Computed values

- IrCrO₄ (space group I4₁md): r²SCAN+U EFG Vzz (Cr) 3.30 ×10²¹ V/m², asymmetry parameter η of the Cr EFG tensor 0.25, magnitude of the Cr quadrupole coupling constant 12.0 MHz, highest ν_NQR(Cr) 6.05 MHz
- Al₃Ru₂La₂ (space group C2/m): DFT (r2SCAN) EFG Vzz (La) -11.5 ×10²¹ V/m², asymmetry parameter η of the La EFG tensor 0.50, magnitude of the La quadrupole coupling constant 57.4 MHz, highest ν_NQR(La) 12.0 MHz, EFG Vzz (Ru) -12.5 ×10²¹ V/m², asymmetry parameter η of the Ru EFG tensor 0.98
- Na₆S₂O₈IF (space group Fm-3m): DFT (r2SCAN) EFG Vzz (O) 13.9 ×10²¹ V/m², asymmetry parameter η of the O EFG tensor 0.00, magnitude of the O quadrupole coupling constant 8.62 MHz, highest ν_NQR(O) 2.59 MHz, EFG Vzz (F) 0.00 ×10²¹ V/m²
- TlBaSrCa2Cu3O9 (space group Pm): DFT (r2SCAN) EFG Vzz (Tl) -41.5 ×10²¹ V/m², asymmetry parameter η of the Tl EFG tensor 0.52, EFG Vzz (Ba) -3.48 ×10²¹ V/m², asymmetry parameter η of the Ba EFG tensor 0.08, magnitude of the Ba quadrupole coupling constant 19.8 MHz, highest ν_NQR(Ba) 9.93 MHz
- Rh₄SrAs₂ (space group P4₂/mnm): DFT (r2SCAN) EFG Vzz (As) -2.93 ×10²¹ V/m², asymmetry parameter η of the As EFG tensor 0.17, magnitude of the As quadrupole coupling constant 22.0 MHz, highest ν_NQR(As) 11.1 MHz
- Na5TlSe4 (space group P21/m): r²SCAN+rVV10 EFG Vzz (Tl) -4.34 ×10²¹ V/m², asymmetry parameter η of the Tl EFG tensor 0.58
- NbFeNaS₃ (space group P2₁/m): DFT (r2SCAN) EFG Vzz (Na) 0.58 ×10²¹ V/m², asymmetry parameter η of the Na EFG tensor 0.45, magnitude of the Na quadrupole coupling constant 1.46 MHz, highest ν_NQR(Na) 0.754 MHz, EFG Vzz (Fe) -2.29 ×10²¹ V/m², asymmetry parameter η of the Fe EFG tensor 0.10
- LiN (space group Immm): DFT (r2SCAN) EFG Vzz (N) -1.42 ×10²¹ V/m², asymmetry parameter η of the N EFG tensor 0.14, magnitude of the N quadrupole coupling constant 0.703 MHz, highest ν_NQR(N) 0.551 MHz
- Zn₂₀Ni₂Zr (space group Fd-3m): DFT (r2SCAN) EFG Vzz (Zr) 0.00 ×10²¹ V/m², EFG Vzz (Ni) -3.46 ×10²¹ V/m², asymmetry parameter η of the Ni EFG tensor 0.00, magnitude of the Ni quadrupole coupling constant 13.5 MHz, highest ν_NQR(Ni) 6.77 MHz
- Co₂La₈Ca (space group C2/m): DFT (r2SCAN) EFG Vzz (Ca) 3.14 ×10²¹ V/m², asymmetry parameter η of the Ca EFG tensor 0.40, magnitude of the Ca quadrupole coupling constant 3.10 MHz, highest ν_NQR(Ca) 0.653 MHz, EFG Vzz (Co) 10.2 ×10²¹ V/m², asymmetry parameter η of the Co EFG tensor 0.02
- Pt₆Rh₅Fe (space group Immm): DFT (r2SCAN) EFG Vzz (Fe) 1.18 ×10²¹ V/m², asymmetry parameter η of the Fe EFG tensor 0.28
- vanadium dioxyfluoride (space group Cc): DFT (r2SCAN) EFG Vzz (V) -3.77 ×10²¹ V/m², asymmetry parameter η of the V EFG tensor 0.69, magnitude of the V quadrupole coupling constant 4.74 MHz, highest ν_NQR(V) 0.963 MHz, EFG Vzz (F) 11.7 ×10²¹ V/m², asymmetry parameter η of the F EFG tensor 0.15